Relaxed structures from a DFT study of an ordered monolayer of the alkyne C12H5F17 (R-C≡CH → RCC* + ½ H2, R = 1H,1H,2H,2H-perfluorodecyl) on bare Ag(111)

They can include metastable forms, forms that only their symmetry keeps from distorting, and reference structures, such as a clean host or a free molecule. Many lattices were held, and may come from another functional. Learned potentials proposed many of the starting structures, and made any amorphous part.

A slab (16 Ag, 12 C, 17 F and 4 H atoms), relaxed in rev-vdW-DF2 with the first 8 atoms held:
49
Lattice="2.8826 4.9927 0 -2.8826 4.9927 0 0 0 42" pbc="T T F"
Ag 0 1.664 1
Ag -1.441 4.161 1
Ag 1.441 4.161 1
Ag 0 6.657 1
Ag 0 3.329 3.354
Ag -1.441 5.825 3.354
Ag 1.441 5.825 3.354
Ag 0 8.321 3.354
Ag -2.871 4.984 5.698
Ag 0.003 4.989 5.673
Ag -1.432 7.481 5.694
Ag 1.431 7.495 5.725
Ag -0.005 1.663 7.995
Ag 1.495 4.125 8.011
Ag -1.444 4.158 8.118
Ag 0 6.659 8.099
C -0.033 4.998 9.653
C 0.79 4.678 10.533
H -0.147 9.296 11.256
H -1.425 7.125 11.438
C 1.689 4.309 11.617
C 1.316 2.925 12.194
H 1.625 5.069 12.415
H 0.26 2.93 12.502
F 0.606 7.369 13.019
F -0.975 5.236 13.392
C -0.71 7.592 13.401
C -1.203 6.334 14.191
F -0.694 8.662 14.271
F 0.33 1.468 14.366
F 0.804 5.995 15.415
F -0.775 3.723 15.607
C -0.544 6.098 15.597
C -1.052 4.826 16.366
F -0.809 7.186 16.378
F -2.401 4.938 16.523
F 0.938 4.479 17.635
F -0.709 2.256 17.832
C -0.408 4.624 17.789
F -0.656 5.736 18.542
C -0.953 3.377 18.575
F 0.584 8.509 18.741
F 1.026 2.987 19.863
C -0.318 3.169 19.993
F 2.194 5.785 20.101
C -0.872 1.941 20.79
F -0.546 4.276 20.76
F 0.698 7.082 21.063
F -0.193 1.854 21.957

A slab (16 Ag, 12 C, 17 F and 4 H atoms), relaxed in rev-vdW-DF2 with the first 8 atoms held:
49
Lattice="2.8826 4.9927 0 -2.8826 4.9927 0 0 0 42" pbc="T T F"
Ag 0 1.664 1
Ag -1.441 4.161 1
Ag 1.441 4.161 1
Ag 0 6.657 1
Ag 0 3.329 3.354
Ag -1.441 5.825 3.354
Ag 1.441 5.825 3.354
Ag 0 8.321 3.354
Ag 0.012 4.997 5.678
Ag 2.877 5 5.678
Ag 1.447 7.477 5.675
Ag 1.434 2.492 5.767
Ag -1.426 4.161 7.944
Ag 0.048 1.683 8.135
Ag 1.461 4.138 8.075
Ag -0.005 6.681 8.061
C 1.611 5.902 9.664
C 0.764 5.488 10.479
H -1.186 4.925 11.053
H 0.195 2.857 11.339
C -0.172 5.016 11.49
C 0.273 3.663 12.089
H -0.235 5.773 12.291
H 1.32 3.732 12.421
F 0.988 8.053 12.888
F -0.309 0.95 13.277
C -0.587 3.306 13.284
C -0.078 2.05 14.069
F -0.633 4.368 14.162
F -1.608 7.176 14.228
F 0.811 6.702 15.312
C -0.721 1.816 15.483
F 2.39 4.434 15.5
C -0.207 0.546 16.252
F -0.451 2.905 16.26
F -1.739 5.65 16.396
F 0.696 5.207 17.541
C 2.044 5.345 17.681
F -0.54 7.967 17.735
F -0.578 1.466 18.428
C -0.293 9.093 18.47
F -1.829 4.239 18.63
F 0.613 3.712 19.758
C 1.956 3.902 19.89
F -0.558 6.518 20.028
F 2.179 5.016 20.646
C -0.37 7.676 20.699
F 0.945 7.825 20.963
F -1.042 7.607 21.871

A slab (16 Ag, 12 C, 17 F and 4 H atoms), relaxed in rev-vdW-DF2 with the first 8 atoms held:
49
Lattice="-5.7651 0 0 0 -4.9927 0 0 0 42" pbc="T T F"
Ag -2.882 -3.328 1
Ag 0 -3.328 1
Ag -4.324 -0.832 1
Ag -1.441 -0.832 1
Ag -4.324 -4.161 3.354
Ag -1.441 -4.161 3.354
Ag -2.883 -1.664 3.354
Ag 0 -1.664 3.354
Ag -2.884 -4.966 5.725
Ag -4.317 -2.478 5.705
Ag -1.451 -2.478 5.703
Ag -5.761 -0.023 5.784
Ag -2.892 -3.337 8.04
Ag -0.006 -3.304 8.023
Ag -1.417 -0.787 8.148
Ag -4.351 -0.791 8.177
C -2.889 -1.606 9.663
C -2.734 -2.402 10.607
H -1.915 -4.135 11.479
H -4.332 -4.576 11.568
C -2.567 -3.284 11.75
C -3.928 -3.816 12.258
H -4.649 -2.988 12.332
H -2.066 -2.727 12.56
C -3.764 -4.422 13.638
F -5.572 -0.966 13.573
F -2.92 -0.528 13.584
F -0.241 -3.859 14.148
C -5.108 -4.882 14.293
F -3.177 -3.501 14.476
F -1.061 -1.846 15.818
C -5.028 -0.274 15.815
F -4.115 -1.282 15.939
F -1.525 -4.724 16.314
F -4.589 -4.174 16.503
C -0.616 -0.735 16.471
F -2.331 -2.608 18.043
C -0.508 -1.062 18.009
F -5.373 -2.075 18.17
F -2.768 -0.483 18.533
F -0.053 -4.946 18.659
C -1.863 -1.495 18.68
C -1.757 -1.817 20.212
F -3.616 -3.349 20.311
F -0.871 -2.838 20.397
F -4.013 -1.251 20.84
C -3.101 -2.246 20.894
F -1.31 -0.713 20.879
F -2.843 -2.524 22.192

A slab (20 Ag, 12 C, 17 F and 4 H atoms), relaxed in rev-vdW-DF2 with the first 10 atoms held:
53
Lattice="-7.2064 2.4964 0 0 -4.9927 0 0 0 42" pbc="T T F"
Ag -2.882 -3.328 1
Ag 0 -3.328 1
Ag -4.324 -0.832 1
Ag -1.441 -0.832 1
Ag -5.765 1.664 1
Ag -1.441 -4.161 3.354
Ag -5.765 -1.664 3.354
Ag -2.883 -1.664 3.354
Ag 0 -1.664 3.354
Ag -4.324 0.832 3.354
Ag -4.327 -2.524 5.731
Ag -1.482 -2.54 5.733
Ag -5.767 -0.027 5.691
Ag -2.89 -0.024 5.704
Ag -7.191 2.453 5.715
Ag -0.023 -3.372 8.023
Ag -4.318 -0.898 8.025
Ag -1.422 -0.872 8.051
Ag -5.808 1.654 8.118
Ag -2.831 -3.335 8.207
C -4.224 0.851 9.665
C -4.816 0.105 10.469
H -5.77 -1.7 10.948
H -0.247 -2.226 11.002
C -5.545 -0.724 11.419
F -0.982 -4.512 11.944
C -6.85 -0.039 11.873
H -4.906 -0.936 12.291
F -2.489 -2.272 12.406
H -6.62 0.861 12.463
C -0.48 -3.476 12.716
C -1.685 -2.762 13.403
F -3.261 0.471 13.611
F -6.904 -1.56 13.696
F -1.181 -1.708 14.118
C -2.563 -3.624 14.373
F -4.239 -1.922 14.427
F -5.491 0.803 15.059
F -1.755 -4.298 15.238
C -3.576 -2.794 15.242
C -4.649 1.335 15.996
F -2.859 -2.092 16.162
F -6.097 -1.81 16.402
F -4.012 0.324 16.655
F -0.232 -1.755 16.8
C -5.506 -2.86 17.045
C -6.627 1.294 17.745
F -4.679 -2.385 18.021
F -1.028 -4.429 18.079
F -6.038 0.298 18.472
C -0.348 -0.407 18.725
F -1.241 -1.279 19.25
F -6.844 -2.352 19.731

A slab (20 Ag, 12 C, 17 F and 4 H atoms), relaxed in rev-vdW-DF2 with the first 10 atoms held:
53
Lattice="-7.2064 2.4964 0 0 -4.9927 0 0 0 42" pbc="T T F"
Ag -2.882 -3.328 1
Ag 0 -3.328 1
Ag -4.324 -0.832 1
Ag -1.441 -0.832 1
Ag -5.765 1.664 1
Ag -1.441 -4.161 3.354
Ag -5.765 -1.664 3.354
Ag -2.883 -1.664 3.354
Ag 0 -1.664 3.354
Ag -4.324 0.832 3.354
Ag -4.364 -2.54 5.73
Ag -1.446 -2.523 5.692
Ag -5.777 -0.026 5.705
Ag -2.87 -0.042 5.718
Ag -0.006 -0.023 5.73
Ag -2.907 -3.372 8.029
Ag -0.001 -3.394 8.042
Ag -4.306 -0.875 8.05
Ag -1.486 -0.837 8.119
Ag -5.721 1.656 8.184
C -7.142 0.84 9.627
C -0.399 -2.302 10.586
H -3.037 -3.32 11.033
H -0.75 -4.077 11.659
C -0.972 -2.996 11.728
H -2.731 -1.697 11.702
C -2.499 -2.766 11.824
H -0.484 -2.63 12.648
F -4.936 -1.835 12.763
F -5.227 0.97 12.864
C -3.007 -3.2 13.181
C -4.543 -2.975 13.418
F -2.755 0.446 13.391
F -2.325 -2.509 14.162
F -7.162 -2.137 14.489
C -4.915 -2.806 14.935
F -6.792 0.725 15.008
F -4.52 -1.554 15.3
C -6.432 2.013 15.284
F -4.226 1.26 15.667
F -1.78 -1.058 16.38
F -1.541 -3.864 16.657
C -6.783 2.297 16.794
C -1.117 -0.096 17.082
F -6.222 -1.518 17.187
F -6.248 1.287 17.542
F -3.81 -0.648 18.191
C -1.48 -0.253 18.596
F -3.235 -3.599 18.765
F -1.261 -1.545 18.973
C -2.967 0.084 18.95
F -0.68 -4.425 19.339
F -3.177 -0.219 20.251

A slab (20 Ag, 12 C, 17 F and 4 H atoms), relaxed in rev-vdW-DF2 with the first 10 atoms held:
53
Lattice="-7.2064 2.4964 0 0 -4.9927 0 0 0 42" pbc="T T F"
Ag -2.882 -3.328 1
Ag 0 -3.328 1
Ag -4.324 -0.832 1
Ag -1.441 -0.832 1
Ag -5.765 1.664 1
Ag -1.441 -4.161 3.354
Ag -5.765 -1.664 3.354
Ag -2.883 -1.664 3.354
Ag 0 -1.664 3.354
Ag -4.324 0.832 3.354
Ag -4.34 -2.519 5.699
Ag -1.44 -2.533 5.705
Ag -2.917 -0.038 5.726
Ag 0 -0.032 5.694
Ag -5.766 -0.01 5.758
Ag -0.077 -3.334 8.049
Ag -1.464 -0.878 8.035
Ag -2.879 -3.387 8.054
Ag -5.752 1.611 8.117
Ag -4.277 -0.872 8.163
C -5.78 -1.805 9.651
C -6.368 -1.098 10.493
H -0.156 -1.831 11.027
H -1.687 -3.981 11.124
C -7.08 -0.302 11.485
F -2.762 -1.816 11.801
C -1.134 -3.548 11.975
H -6.42 -0.071 12.338
H -0.845 -4.372 12.645
C -2.08 -2.612 12.702
F -3.749 0.698 12.781
F -5.07 -2.064 13.332
F -1.374 -1.756 13.531
C -3.115 -3.379 13.585
C -4.22 -2.529 14.299
F -2.391 -4.052 14.531
F -5.699 0.648 14.743
F -3.632 -1.47 14.925
F -6.912 -1.795 15.186
C -5.065 1.685 15.374
C -6.149 -2.443 16.114
F -0.76 -1.473 16.228
F -4.22 1.19 16.32
F -5.498 -1.524 16.881
C -7.12 1.724 17.036
F -1.363 -3.886 17.318
F -6.391 0.852 17.792
F -2.843 -1.133 17.902
C -0.77 0.095 18.017
C -1.91 -0.676 18.764
F -7.159 -1.871 18.97
F -1.408 -1.716 19.465
F -2.505 0.182 19.625

A slab (24 Ag, 12 C, 17 F and 4 H atoms), relaxed in rev-vdW-DF2 with the first 12 atoms held:
57
Lattice="-1.4413 7.4891 0 -5.7651 0 0 0 0 42" pbc="T T F"
Ag -5.765 1.664 1
Ag -2.882 1.664 1
Ag -4.324 4.161 1
Ag -1.441 4.161 1
Ag -5.765 6.657 1
Ag -2.882 6.657 1
Ag -4.324 0.832 3.354
Ag -1.441 0.832 3.354
Ag -5.765 3.329 3.354
Ag -2.883 3.329 3.354
Ag -4.324 5.825 3.354
Ag -1.441 5.825 3.354
Ag -5.753 0.03 5.716
Ag -2.857 0.028 5.725
Ag -4.279 2.503 5.747
Ag -1.422 2.521 5.702
Ag -5.738 5.012 5.691
Ag -2.857 5.056 5.738
Ag -5.683 1.737 8.036
Ag -1.416 4.202 8.048
Ag -5.757 6.641 8.03
Ag -4.285 4.191 8.065
Ag -2.856 1.688 8.158
Ag -2.884 6.642 8.184
C -1.412 0.826 9.673
C -0.603 1.249 10.521
H -5.93 3.816 10.836
H -4.405 1.655 11.125
C -5.437 1.783 11.505
F -3.509 4.103 11.455
C -5.716 3.281 11.778
F -5.238 6.185 12.077
H -5.498 1.213 12.447
H -0.826 3.394 12.434
C -4.505 3.939 12.405
F -2.526 6.04 13.008
C -4.806 5.324 13.056
F -2.123 0.846 13.314
F -3.97 3.135 13.397
C -3.621 5.996 13.82
F -5.821 5.133 13.958
C -3.913 7.47 14.313
F -3.8 0.139 14.564
F -3.332 5.222 14.908
F -0.76 2.459 14.998
F -1.844 7.36 15.482
C -1.673 0.346 15.617
F -2.84 2.416 15.784
C -1.595 1.88 15.917
F -3.716 7.222 16.679
F -5.208 3.934 16.855
F -1.541 4.561 17.08
C -1.064 2.224 17.352
C -6.357 3.707 17.526
F -5.769 1.418 17.656
F -2.064 2 18.25
F -6.141 3.941 18.839

A slab (24 Ag, 12 C, 17 F and 4 H atoms), relaxed in rev-vdW-DF2 with the first 12 atoms held:
57
Lattice="-8.6477 0 0 0 -4.9927 0 0 0 42" pbc="T T F"
Ag -5.765 -3.328 1
Ag -2.882 -3.328 1
Ag 0 -3.328 1
Ag -7.206 -0.832 1
Ag -4.324 -0.832 1
Ag -1.441 -0.832 1
Ag -7.206 -4.161 3.354
Ag -4.324 -4.161 3.354
Ag -1.441 -4.161 3.354
Ag -5.765 -1.664 3.354
Ag -2.883 -1.664 3.354
Ag 0 -1.664 3.354
Ag -5.764 -4.989 5.711
Ag -2.888 -4.983 5.697
Ag -4.351 -2.504 5.731
Ag -1.429 -2.505 5.714
Ag -8.645 -0.001 5.709
Ag -7.203 -2.477 5.762
Ag -1.47 -0.831 8.04
Ag -5.705 -3.32 8.133
Ag -2.895 -3.336 8.075
Ag -0.08 -3.297 8.068
Ag -7.193 -0.849 8.104
Ag -4.294 -0.845 8.063
C -7.215 -4.301 9.639
C -7.584 -3.505 10.522
H -8.405 -1.66 11.11
F -1.463 -4.651 11.308
F -2.171 -2.542 11.353
C -7.954 -2.559 11.568
F -4.002 -0.096 11.734
C -1.599 -3.54 12.116
H -7.038 -2.215 12.074
F -4.631 -3.041 12.314
C -0.25 -3.112 12.656
C -4.072 -4.202 12.769
F -6.159 -0.238 12.998
H -8.452 -3.986 13.153
C -2.61 -3.913 13.248
H -0.411 -2.332 13.416
C -5.092 -4.864 13.781
F -2.114 -0.028 13.893
F -2.646 -2.884 14.152
F -4.519 -0.99 14.301
F -6.344 -2.956 14.449
C -5.674 -4.028 14.968
F -7.64 -0.415 15.101
F -4.65 -3.591 15.752
C -6.676 -4.829 15.884
F -8.155 -3.001 16.345
F -5.979 -0.814 16.53
C -7.415 -3.97 16.965
F -0.756 -0.319 17.151
F -6.488 -3.385 17.774
C -8.408 -4.764 17.881
F -7.773 -0.745 18.566
F -0.299 -3.894 18.764

A slab (24 Ag, 12 C, 17 F and 4 H atoms), relaxed in rev-vdW-DF2 with the first 12 atoms held:
57
Lattice="-1.4413 7.4891 0 -5.7651 0 0 0 0 42" pbc="T T F"
Ag -5.765 1.664 1
Ag -2.882 1.664 1
Ag -4.324 4.161 1
Ag -1.441 4.161 1
Ag -5.765 6.657 1
Ag -2.882 6.657 1
Ag -4.324 0.832 3.354
Ag -1.441 0.832 3.354
Ag -5.765 3.329 3.354
Ag -2.883 3.329 3.354
Ag -4.324 5.825 3.354
Ag -1.441 5.825 3.354
Ag -2.857 0.021 5.686
Ag -5.739 0.054 5.727
Ag -4.311 2.535 5.712
Ag -1.413 2.531 5.714
Ag -5.742 5.02 5.71
Ag -2.842 5.002 5.769
Ag -2.866 1.664 8.004
Ag -5.734 6.706 8.05
Ag -5.759 1.652 8.128
Ag -4.251 4.235 8.091
Ag -2.853 6.699 8.079
Ag -1.43 4.214 8.166
C -5.824 3.389 9.651
C -4.991 3.299 10.571
H -2.835 1.558 10.76
H -3.258 3.893 11.605
H -4.222 0.953 11.707
C -3.431 1.719 11.676
C -4.058 3.133 11.675
F -2.572 7.373 11.908
H -4.589 3.304 12.628
F -1.47 2.431 12.828
C -2.53 1.54 12.88
C -1.928 0.1 13.007
F -4.407 6.694 12.963
F -1.243 5.512 13.387
F -3.23 1.82 14.033
F -5.758 0.665 14.259
C -2.519 7.32 14.3
F -3.081 5.01 14.525
C -2 5.842 14.476
F -5.62 3.783 14.953
F -1.833 0.139 15.391
F -5.805 6.429 15.708
C -1.138 5.623 15.78
C -6.412 4.146 16.007
F -1.731 3.32 16.051
F -4.276 2.055 16.58
F -1.887 5.989 16.859
C -5.591 3.933 17.328
F -4.486 4.734 17.305
C -5.094 2.467 17.571
F -0.369 1.61 17.667
F -6.366 4.27 18.398
F -4.407 2.445 18.736
